Al4GaP3As2 (Cm), neutral vacant arsenic site (VAs) (next to 1 Al and 3 Ga), 30-atom host supercell by PBEsol -> average outward displacement of the defect's nearest neighbors -0.296 Å, maximum change in position of a host atom 0.368 Å
alpha-Ga4GeO8, neutral vacant oxygen site (VO) (next to 4 Ga), 26-atom host supercell by PBEsol -> average outward displacement of the defect's nearest neighbors -0.066 Å, maximum change in position of a host atom 0.455 Å
Ti3WSi3Ge (Pm), neutral vacant titanium site (VTi) (next to 2 Ge, 4 Si and 6 Ti), 32-atom host supercell by r2SCAN -> average outward displacement of the defect's nearest neighbors -0.056 Å, maximum change in position of a host atom 0.200 Å
InAlP2 (Pmc21), neutral Al vacancy, 32-atom cell by PBEsol -> average outward displacement of the defect's nearest neighbors -0.245 Å, maximum change in position of a host atom 0.337 Å
TiNbSi4 (F222), neutral Ti vacancy, 36-atom cell by PBE -> average outward displacement of the defect's nearest neighbors -0.026 Å, maximum change in position of a host atom 0.139 Å
SiGe (R3m), neutral Ge vacancy (next to 1 Ge and 3 Si), under +2.4% of biaxial strain in the (0001) plane ({111} on the underlying cubic axes), 32-atom cell by PBEsol -> average outward displacement of the defect's nearest neighbors -0.144 Å, maximum change in position of a host atom 0.231 Å
ZnMgO2 (P-4m2), neutral vacant magnesium site (VMg), 32-atom host supercell by LDA -> average outward displacement of the defect's nearest neighbors 0.192 Å, maximum change in position of a host atom 0.199 Å
AlInO3 (R3c), neutral indium-on-aluminum antisite (InAl), 40-atom host supercell by PBE -> average outward displacement of the defect's nearest neighbors 0.163 Å, maximum change in position of a host atom 0.198 Å
Ge7Si5 (P1), neutral vacant germanium site (VGe) (site 7 of 7), 24-atom host supercell by PBE -> average outward displacement of the defect's nearest neighbors -0.164 Å, maximum change in position of a host atom 0.313 Å
α-germanium(II) telluride (R3m), neutral vacant tellurium site (VTe), +1% biaxial strain in the (0001) plane, 32-atom supercell by PBEsol -> average outward displacement of the defect's nearest neighbors -0.204 Å, maximum change in position of a host atom 0.692 Å
Li2MgSi (P-43m), neutral Mg vacancy (next to 8 Li, 2 Mg and 4 Si), 32-atom cell by PBEsol -> average outward displacement of the defect's nearest neighbors -0.241 Å, maximum change in position of a host atom 1.006 Å
MnCr2O4 (I41md), neutral Cr vacancy, 28-atom cell by PBEsol -> average outward displacement of the defect's nearest neighbors 0.197 Å, maximum change in position of a host atom 0.258 Å
Al2GaInSc8N12 (P-1), neutral vacant scandium site (VSc) (site 1 of 4), 24-atom host supercell by r2SCAN -> average outward displacement of the defect's nearest neighbors 0.112 Å, maximum change in position of a host atom 0.150 Å
Ge2Si5 (P1), neutral germanium-on-silicon antisite (GeSi) (site 9 of 10), 28-atom host supercell by PBEsol -> average outward displacement of the defect's nearest neighbors 0.039 Å, maximum change in position of a host atom 0.042 Å
Al6P4AsSb (Cm), neutral vacant phosphorus site (VP) (site 4 of 4), 36-atom host supercell by PBEsol -> average outward displacement of the defect's nearest neighbors -0.107 Å, maximum change in position of a host atom 0.605 Å
MoWGe2Si2 (P4mm), neutral vacant molybdenum site (VMo), 24-atom host supercell by r2SCAN -> average outward displacement of the defect's nearest neighbors -0.029 Å, maximum change in position of a host atom 0.065 Å